Crystal  Symmetry  System  Theory  Remark  Result
cubic O3SrTi  -  magnesium interstitial defect  r²SCAN with HSE06 band edges + a hydrogenic model with r²SCAN's band mass  a lower state may be missing; the host's gap is unsure  charge-state transition level (+/2+) referenced to the VBM 3.33 eV; charge-state transition level (+/2+) under the CBM 0.00 eV; charge-state transition level (0/+) referenced to the VBM 3.33 eV; charge-state transition level (0/+) under the CBM 0.00 eV
MgO  -  substitutional nitrogen impurity at the oxygen site neighboring a substitutional fluorine impurity at the oxygen site, lowest-energy configuration for each charge state  HSE06 hybrid DFT  the pair may not be bound; not checked against measurements  charge-state transition level (+/2+) referenced to the VBM 0.61 eV; linear pressure coefficient of ε(+2/+1) − E_VBM -17 meV/GPa; pressure dependence of the (+2/+1) level depth below E_C, d(E_C − E_T)/dP 82 meV/GPa
HfZrO4  P21  C on Zr's site, an ordered alloy  DD-RSH-CAM  a charge may not be stable; the carriers may be the host's own  charge-state transition level (3+/4+) referenced to the VBM 1.37 eV; charge-state transition level (3+/4+) under the CBM 5.38 eV; charge-state transition level (2+/3+) referenced to the VBM 1.48 eV; charge-state transition level (2+/3+) under the CBM 5.26 eV; charge-state transition level (+/2+) referenced to the VBM 1.64 eV; charge-state transition level (+/2+) under the CBM 5.10 eV
N on O's site in amorphous In-Ga oxide (In:Ga = 3:1)  -  at an O site originally bonded to Ga at 1.85 Å, In at 2.17 Å, In at 2.31 Å, In at 2.32 Å  HSE06 hybrid DFT  a learned potential made the glass; not checked against measurements, and a related check on crystals missed; one site in one model; includes a lasting rearrangement of the glass  charge-state transition level (-/+) referenced to the VBM 1.62 eV
vacancy of S beside a vacancy of S in free-standing monolayer PdS2 (pentagonal)  -  -  r²SCAN+rVV10  such values missed their lab check  charge-state transition level (0/+) referenced to the VBM -0.10 eV; charge-state transition level (0/+) under the CBM 1.54 eV; ε(+1/0) − E_vac -5.86 eV; charge-state transition level (-/0) referenced to the VBM 1.26 eV; charge-state transition level (-/0) under the CBM 0.17 eV; ε(0/-1) − E_vac -4.49 eV
monoclinic HfO2  P2_1/c  nitrogen interstitial defect, M_tot = 1 μ_B at q = +2, M_tot = 0 μ_B at q = +1  HSE06 hybrid DFT  -  charge-state transition level (+/2+) referenced to the VBM 2.01 eV; charge-state transition level (+/2+) under the CBM 3.71 eV
InN  -  fluorine interstitial defect  HSE06 hybrid DFT  an unsure finite-size correction; a lower state may be missing; may be too deep; a charge may not be stable; a less sure level; this method missed its lab check  charge-state transition level (0/+) referenced to the VBM 0.09 eV; charge-state transition level (0/+) under the CBM 0.58 eV
atomic gold adsorbed on suspended monolayer 2H-MoS2 subjected to 4% equibiaxial tension  -  -  dielectric-dependent range-separated hybrid r²SCAN  such values missed their lab check  charge-state transition level (0/+) referenced to the VBM 0.68 eV; charge-state transition level (0/+) under the CBM 1.08 eV; ε(+1/0) − E_vac -5.68 eV
Cr substituting for Te in free-standing monolayer 2H-MoTe2  -  -  r²SCAN+rVV10  such values missed their lab check  charge-state transition level (0/+) referenced to the VBM 0.02 eV; charge-state transition level (0/+) under the CBM 1.15 eV; ε(+1/0) − E_vac -5.05 eV; charge-state transition level (-/0) referenced to the VBM 0.67 eV; charge-state transition level (-/0) under the CBM 0.51 eV; ε(0/-1) − E_vac -4.41 eV
an adatom of H on free-standing monolayer GaSe  -  -  r²SCAN+rVV10  the same atoms are lower as another defect; one charge is never the lowest in HSE06 (negative U); such values missed their lab check  charge-state transition level (0/+) referenced to the VBM 1.53 eV; charge-state transition level (0/+) under the CBM 1.06 eV; ε(+1/0) − E_vac -4.55 eV; charge-state transition level (-/0) referenced to the VBM 1.60 eV; charge-state transition level (-/0) under the CBM 0.99 eV; ε(0/-1) − E_vac -4.48 eV
single-layer h-BN (no substrate) with O_B next to V_N  -  -  r²SCAN+rVV10  the electrons may not be bound; an unsure charge correction; such values missed their lab check  charge-state transition level (2-/-) referenced to the VBM 6.05 eV; ε(-1/-2) − E_vac 0.01 eV
baddeleyite (O2Zr)  -  substitutional germanium impurity at the zirconium site, M_tot = 1 μ_B at q = +1, M_tot = 0 μ_B at q = 0  HISS  the host itself traps this carrier about as well; this method missed its lab check  charge-state transition level (0/+) referenced to the VBM 1.09 eV; charge-state transition level (0/+) under the CBM 5.05 eV